DFT results

According to HSE06, Nb on Hf's site next to Sn on Hf's site in monoclinic HfO2 (space group P21/c) (charge 0, spin 1/2, about C1 symmetry, nucleus: O with 1 Nb at 1.98 Å, 1 Hf at 2.09 Å and 1 Sn at 2.12 Å, 1.98 Å from the atom with the most spin) has an isotropic hyperfine interaction with the oxygen-17 nucleus of 4.33 MHz, a ¹⁷O anisotropic hfi parameter (A∥ − a)/2 of 1.71 MHz, a N↑ − N↓ in the atom's Voronoi cell of 0.017 electrons, a s contribution to the site's PAW-sphere spin magnetisation of -0.001 electrons and a p-orbital spin population in the atom's PAW sphere of -0.012 electrons. At the PBEsol on HSE06 geometries level, the (Hf_Al + Mg_Al) complex in α-Al2O3 (charge -1, spin 1/2, about C3 symmetry, nucleus: O with 2 Al at 1.82 Å, 1 Mg at 2.13 Å and 1 Hf at 2.14 Å, 2.14 Å from the atom with the most spin, mean of 3 alike) shows an isotropic hyperfine interaction with the oxygen-17 nucleus of -17.6 MHz, a ¹⁷O anisotropic hfi parameter (A∥ − a)/2 of -2.12 MHz, an oxygen-17 quadrupole coupling constant (QCC) of -2.59 MHz and a N↑ − N↓ in the atom's Voronoi cell of 0.026 electrons.